[DFT-PBEsol] Hf₂CN (R3̄m), O_C, 1 in every 7 substituted: a = 3.214 Å, length of lattice vector c = 15.74 Å, average bond length at the dopant site (6 nearest neighbors) = 2.336 Å, ΔV/V (per-atom volumes) = -0.490 %
[DFT-PBEsol] Pb₂Mg (P6̄m2): a = 3.454 Å, length of lattice vector c = 15.90 Å
[DFT-PBEsol] ordered Ge₀.₂₅Si₀.₇₅ (P3m1): a = 3.862 Å, length of lattice vector c = 6.381 Å, theoretical density = 3.160 g/cc, average nearest-neighbor distance = 2.366 Å, mean Ge–neighbor distance (4 nearest neighbors) = 2.388 Å
[DFT-PBEsol] copper zinc tin sulfide (I4̄), Li_Zn, 1 in every 4 substituted: a = 5.360 Å, length of lattice vector c = 10.82 Å, average bond length at the dopant site (4 nearest neighbors) = 2.359 Å, ΔV/V (per-atom volumes) = -0.063 %
[DFT-PBE] Si2GeSn (R3m), Bi substituting for Ge, 1 in 7: a = 4.138 Å, length of lattice vector c = 20.52 Å, average bond length at the dopant site (4 nearest neighbors) = 2.809 Å, ΔV/V (per-atom volumes) = 2.249 %
[DFT-PBEsol] GaIn₂NAs₂ (Imm2): a = 3.848 Å, b = 12.06 Å, length of lattice vector c = 5.525 Å, theoretical density = 6.000 g/cc, average nearest-neighbor distance = 2.252 Å, minimum nearest-neighbour distance = 2.134 Å
[DFT-PBEsol] SrSnO3 (Imma): a = 5.712 Å, b = 8.045 Å, length of lattice vector c = 5.766 Å, theoretical density = 6.376 g/cc, average nearest-neighbor distance = 2.144 Å, mean Sn–neighbor distance (6 nearest neighbors) = 2.063 Å; vs observed: SrSnO3 (orthorhombic, Pnma): density 6.56 g/cm³ (powder, X-ray density)
[DFT-PBEsol] InSc₂YN₄ (I4/mmm), C_N (next to 1 In, 4 Sc and 1 Y), 1 in every 16 substituted: a = 4.658 Å, length of lattice vector c = 9.203 Å, average bond length at the dopant site (6 nearest neighbors) = 2.331 Å, ΔV/V (per-atom volumes) = 0.608 %
[DFT-r2SCAN] Mo₂Nb₃TiC₃ (P3m1), N_C (next to 3 Mo and 3 Nb), 8.33% N doping: a = 3.091 Å, length of lattice vector c = 14.49 Å, average bond length at the dopant site (6 nearest neighbors) = 2.148 Å, ΔV/V (per-atom volumes) = -0.157 %
[DFT-PBE] MgCdSSe (R3m): a = 4.221 Å, length of lattice vector c = 20.56 Å
[DFT-PBEsol] GaIn₂P₂As (Imm2): a = 4.082 Å, b = 4.100 Å, length of lattice vector c = 17.50 Å
[DFT-PBEsol] HfZr3O8 (P-4m2), La substituting for Zr (site 1 of 2), 8.33% La: a = 3.605 Å, length of lattice vector c = 10.41 Å, average bond length at the dopant site (4 nearest neighbors) = 2.357 Å, ΔV/V (per-atom volumes) = 2.279 %
[DFT-PBEsol] Ir₂BaP₂ (I4/mmm), S_P, 1 in every 10 substituted: a = 3.941 Å, length of lattice vector c = 12.54 Å, average bond length at the dopant site (4 nearest neighbors) = 2.470 Å, ΔV/V (per-atom volumes) = -0.170 %
[DFT-PBEsol] BAlAs₂ (P3m1): a = 3.660 Å, length of lattice vector c = 6.245 Å, theoretical density = 4.301 g/cc, average nearest-neighbor distance = 2.183 Å, mean B–neighbor distance (4 nearest neighbors) = 2.180 Å
[DFT-PBEsol] ordered Si₀.₅Ge₀.₅ (P6̄m2), N_Ge, 1-in-18 doping, with +0.8% equibiaxial strain parallel to (0001): a = 3.938 Å, length of lattice vector c = 6.390 Å, average bond length at the dopant site (4 nearest neighbors) = 2.137 Å, ΔV/V (per-atom volumes) = -0.539 %
[DFT-PBEsol] NbZr₂N₃ (P3̄m1), C_N (next to 6 Zr), 1 in every 12 substituted: a = 3.185 Å, length of lattice vector c = 7.789 Å, average bond length at the dopant site (6 nearest neighbors) = 2.269 Å, ΔV/V (per-atom volumes) = 0.648 %
[DFT-PBE] NbTaC (P2/m), Sn_Ta (site 1 of 2), 1 in every 8 substituted: a = 5.011 Å, b = 3.141 Å, length of lattice vector c = 10.85 Å, average bond length at the dopant site (3 nearest neighbors) = 2.506 Å, ΔV/V (per-atom volumes) = 1.129 %
[DFT-PBE] cubic rubidium hexabromostannate(IV): a = 10.99 Å; vs observed: a = 10.6 Å (J1_1 (K2PtCl6 type), diffraction)
[DFT-PBEsol] Ga₃PAsSb (Imm2), Cd_Ga (next to 2 P and 2 Sb), 1 in every 15 substituted: a = 3.992 Å, b = 4.086 Å, length of lattice vector c = 17.51 Å, average bond length at the dopant site (4 nearest neighbors) = 2.630 Å, ΔV/V (per-atom volumes) = 0.972 %
[DFT-PBE] ordered Ga₁.₅Al₀.₅O₃ (Cm): a = 12.30 Å, b = 3.037 Å, length of lattice vector c = 5.835 Å
[DFT-PBEsol] Hf2Ti3N5 (C2/m): a = 10.17 Å, b = 3.074 Å, length of lattice vector c = 7.496 Å, β (conventional cell) = 119.3 deg
[DFT-PBEsol] SnMg₂SiO₆ (R3), Ga_Si, 1 in every 4 substituted: a = 5.074 Å, length of lattice vector c = 13.76 Å, average bond length at the dopant site (6 nearest neighbors) = 1.996 Å, ΔV/V (per-atom volumes) = 2.230 %
[DFT-PBE] Cu₄Zr₃Si₂ (P31m), Al_Si, 1 in every 6 substituted: a = 6.403 Å, length of lattice vector c = 4.009 Å, average bond length at the dopant site (3 nearest neighbors) = 2.489 Å, ΔV/V (per-atom volumes) = 0.882 %
[r2SCAN+D3(BJ)] TaHfTe₄ (P3̄m1): a = 3.829 Å, length of lattice vector c = 13.57 Å